{"compound": "HfCoGe", "space_group": "Pnma", "system": "no spin", "method": "r2SCAN", "average volume per atom [Å³ per atom]": 15}
{"compound": "O9Ta3Y", "space_group": "#11", "method": "derived from G0W0@HSE06", "G0W0 correction to the HSE06 band gap [eV]": 0.72}
{"compound": "YB6 (yttrium hexaboride)", "space_group": "#221", "method": "r2SCAN", "shear modulus G [GPa]": 88, "Young's modulus E [GPa]": 227, "experiment": "Young's modulus 383 GPa"}
{"compound": "(110)-oriented CNb3Ni3 surface", "space_group": "#227", "system": "non-spin-polarized", "method": "PBEsol", "γ_surf [J/m2]": 2.6}